At the transition-state theory on RPBE with r2SCAN+rVV10's prefactor level, a single Cu adatom on W(110) with Si in a quarter of its top layer (remark: not checked against measurements; the added element's arrangement is assumed; the prefactor is assumed, and may be tenfold off) shows an exchange rate per path with a surface atom at 25 °C of 13000 s⁻¹, an exchange rate per path with a surface atom at 100 °C of 580000 s⁻¹, an exchange rate per path with a surface atom at 250 °C of 4.4e+07 s⁻¹ and an exchange rate per path with a surface atom at 400 °C of 4.9e+08 s⁻¹.
According to transition-state theory on RPBE with r2SCAN+rVV10's prefactor, one Cu adatom on Cu(100) with substitutional Ni at x = 0.25 in the first atomic layer (remark: not checked against measurements; the added element's arrangement is assumed; the prefactor is assumed, and may be tenfold off) has an exchange rate per path with a surface atom at 25 °C of 0.95 s⁻¹, an exchange rate per path with a surface atom at 100 °C of 320 s⁻¹, an exchange rate per path with a surface atom at 250 °C of 250000 s⁻¹ and an exchange rate per path with a surface atom at 400 °C of 9.9e+06 s⁻¹.
According to transition-state theory on RPBE with PBEsol's prefactor, a single Cu adatom on the Mo_0.75Co_0.25 top layer of Mo(110) (remark: not checked against measurements; the added element's arrangement is assumed; the prefactor is assumed, and may be tenfold off) has an exchange rate per path with a surface atom at 25 °C of 1.6e-09 s⁻¹, an exchange rate per path with a surface atom at 100 °C of 3e-05 s⁻¹, an exchange rate per path with a surface atom at 250 °C of 2.2 s⁻¹ and an exchange rate per path with a surface atom at 400 °C of 1100 s⁻¹.
According to transition-state theory on r2SCAN+rVV10 with PBEsol's prefactor, one Ru adatom on Ru(0001) with substitutional Si at x = 0.25 in the first atomic layer (remark: not checked against measurements; the slab's magnetism may be an artefact; the added element's arrangement is assumed; the prefactor is assumed, and may be tenfold off) has an exchange rate per path with a surface atom at 25 °C of 2.4e-06 s⁻¹, an exchange rate per path with a surface atom at 100 °C of 0.011 s⁻¹, an exchange rate per path with a surface atom at 250 °C of 160 s⁻¹ and an exchange rate per path with a surface atom at 400 °C of 33000 s⁻¹.